First-principles data

Formula  Space group  Theory  E<sub>form</sub> [eV/atom]
Sc<sub>6</sub>O<sub>3</sub>N<sub>2</sub>  C2/m  GGA-PBEsol  -2.5